DFT results

We ran EV93 on the (001) surface of Zr2CuSi4 (space group Cmcm) (3.7 Å film) and found that its work function φ is 3.93 eV. When intermetallic VMo (space group Pmmn) is calculated with PET-OMat-S (machine-learned potential), the bulk modulus is 214 GPa. We ran PBEsol on intermetallic Au8Ga3Sn2(100) surface (space group C2/m) (13.4 Å thick film) (remark: doubtful) and found that its mean density of states in a window of roughly ±0.2 eV centred on EF is 0.385 states/eV per atom. We ran r2SCAN on a slab cut parallel to the (110) plane of intermetallic MgHfZrAg (≈9 Å thick, Ag → Li substitution at the outermost Ag sites) and found that its mean density of states in a window of roughly ±0.2 eV centred on EF is 0.973 states/eV per atom. When selenium-site bismuth (site 2 of 2) in niobium selenide NbSe2 (space group P63/mmc) (sublattice concentration 1/32) is calculated with rVV10, the mean density of states in a window of roughly ±0.4 eV centred on EF is 0.664 states/eV per atom. When zirconium-site tantalum in zirconium nickel silicide ZrNi2Si2 (space group I4/mmm) (sublattice concentration 1/5) is calculated with PET-OMAD-S (machine-learned potential), the energy of substitution is 1.62 eV. When ordered Ta5Ge2.5Si0.5 (space group I422) is calculated with PBEsol, the bulk modulus is 217 GPa. We ran r2SCAN on SrCuAsF(101) surface (space group P4/nmm) (11.0 Å thick film) and found that its calculated energy band gap is 0.00 eV. When a (10-10) slab of magnesium lead selenide MgPb2Se3 (space group P-3m1) (7.2 Å thick film) is calculated with HSE06, the calculated minimum vertical band gap is 1.647 eV. When intermetallic Pt3Pd2Zn4(10-10) surface (space group P-3m1) (11.1 Å thick film) is calculated with PBEsol, the mean density of states in a window of roughly ±0.2 eV centred on EF is 0.388 states/eV per atom. We ran PBEsol on the (100) surface of Zr2Mo3Ge4 (space group P21/c) (12.8 Å film) and found that its mean density of states in a window of roughly ±0.2 eV centred on EF is 0.714 states/eV per atom. When niobium-site zirconium (site 1 of 2) in cobalt niobium sulfide CoNb3S6 (space group P6322) (sublattice concentration 1/12) is calculated with BEEF-vdW (remark: doubtful: it includes the strain energy of another functional's geometry), the energy of substitution is -0.75 eV.